First-principles data

We ran r²SCAN on chalcopyrite CuAlSe2 [I-42d] (+2% biaxial strain in the (100) plane, other dimensions held) and found that its energy relative to the unstrained cell is 8.124 meV/atom and its mean in-plane stress, positive in tension is 2.884 GPa.
When Zn2AgCuRb2Se4 [No. 12] (-0.8% uniaxial strain along [100]) is calculated with r²SCAN, the energy relative to the unstrained cell is 0.160 meV/atom and the uniaxial stress, positive in tension is -0.237 GPa.
We ran r2SCAN+D3(BJ) on Ga4Te3Se [No. 156] (+2.25% shear strain between [0001] and [11-20]) and found that its energy relative to the unstrained cell is 0.380 meV/atom and its shear stress is 0.183 GPa.
When CuGePS [R3m] (+1.12% shear strain between [1-100] and [11-20]) is calculated with HISS, the energy relative to the unstrained cell is 0.398 meV/atom and the shear stress is 0.611 GPa.
We ran r2SCAN+D3(BJ) on bismuthinite (Bi2S3) (+1.5% biaxial strain in the (100) plane, other dimensions held) and found that its energy relative to the unstrained cell is 3.628 meV/atom and its mean in-plane stress, positive in tension is 1.486 GPa.
We ran PET-OMat-S (machine-learned potential) on 3R-AlCuO2 (+1.6% uniaxial strain along [11-20], other dimensions held) and found that its energy relative to the unstrained cell is 2.157 meV/atom and its uniaxial stress, positive in tension is 4.155 GPa.
When ZnMg2O3 [No. 129] (+1.5% uniaxial strain along [100]) is calculated with GGA-PBEsol, the energy relative to the unstrained cell is 1.648 meV/atom and the uniaxial stress, positive in tension is 3.876 GPa.
When MoW3S4O4 [No. 6] (-1% uniaxial strain along [100]) is calculated with BEEF-vdW, the energy relative to the unstrained cell is 1.445 meV/atom and the uniaxial stress, positive in tension is -2.833 GPa.
When Zn2Cd3S4Se [No. 160] (-1% uniaxial strain along [11-20]) is calculated with GGA-PBEsol, the energy relative to the unstrained cell is 0.427 meV/atom and the uniaxial stress, positive in tension is -0.594 GPa.
When Sr4CdHgAs4 [Cm] (+0.5% biaxial strain in the (001) plane) is calculated with r²SCAN, the energy relative to the unstrained cell is 0.393 meV/atom and the mean in-plane stress, positive in tension is 0.434 GPa.
When SeTe2 [No. 1] (-0.5% biaxial strain in the (001) plane) is calculated with r2SCAN+D3(BJ), the energy relative to the unstrained cell is 0.348 meV/atom and the mean in-plane stress, positive in tension is -0.366 GPa.
When NiTaSi [No. 216] (+2% biaxial strain in the (001) plane, other dimensions held) is calculated with MACE-MPA-0 (machine-learned potential), the energy relative to the unstrained cell is 17.95 meV/atom and the mean in-plane stress, positive in tension is 9.049 GPa.
When chalcopyrite MgSiAs2 (-3% biaxial strain in the (001) plane) is calculated with GGA-PBEsol, the energy relative to the unstrained cell is 8.978 meV/atom and the mean in-plane stress, positive in tension is -2.136 GPa.
We ran r2SCAN+SOC on Au2ScLuO6 [No. 10] (+4.5% biaxial strain in the (100) plane) and found that its energy relative to the unstrained cell is 56.30 meV/atom and its mean in-plane stress, positive in tension is 13.92 GPa.
When VFeF6 [R-3] (-1% biaxial strain in the (0001) plane) is calculated with MACE-MPA-0 (machine-learned potential), the energy relative to the unstrained cell is 0.490 meV/atom and the mean in-plane stress, positive in tension is -0.617 GPa.
When Zn3CdSe4 [No. 160] (-1.2% biaxial strain in the (11-20) plane) is calculated with r²SCAN, the energy relative to the unstrained cell is 2.400 meV/atom and the mean in-plane stress, positive in tension is -1.331 GPa.
We ran GGA-PBEsol on TaN [No. 109] (+2.4% biaxial strain in the (001) plane) and found that its energy relative to the unstrained cell is 30.64 meV/atom and its mean in-plane stress, positive in tension is 18.90 GPa.
We ran GGA-PBEsol on Si2N2O [No. 36] (-0.8% biaxial strain in the (100) plane) and found that its energy relative to the unstrained cell is 1.300 meV/atom and its mean in-plane stress, positive in tension is -2.175 GPa.
We ran MACE-MPA-0 (machine-learned potential) on In2ScYN4 [No. 12] (-2.4% biaxial strain in the (001) plane) and found that its energy relative to the unstrained cell is 12.09 meV/atom and its mean in-plane stress, positive in tension is -6.521 GPa.
When BaMg2O3 [Immm] (+1.6% biaxial strain in the (100) plane, other dimensions held) is calculated with PET-OMat-S (machine-learned potential), the energy relative to the unstrained cell is 5.063 meV/atom and the mean in-plane stress, positive in tension is 3.559 GPa.
We ran revTPSS on AlGaN2 [No. 129] (+1.6% biaxial strain in the (001) plane) and found that its energy relative to the unstrained cell is 5.092 meV/atom and its mean in-plane stress, positive in tension is 6.119 GPa.
When L12 Pd3Ti (+3% uniaxial strain along [111], other dimensions held) is calculated with CHGNet 0.3.0 (machine-learned potential), the energy relative to the unstrained cell is 7.311 meV/atom and the uniaxial stress, positive in tension is 4.996 GPa.
We ran GGA-PBEsol on GaAlNP [R3m] (+1% biaxial strain in the (0001) plane) and found that its energy relative to the unstrained cell is 1.998 meV/atom and its mean in-plane stress, positive in tension is 2.057 GPa.
When Sn3Si2Ge [No. 44] (-1% biaxial strain in the (001) plane) is calculated with r²SCAN, the energy relative to the unstrained cell is 1.897 meV/atom and the mean in-plane stress, positive in tension is -1.118 GPa.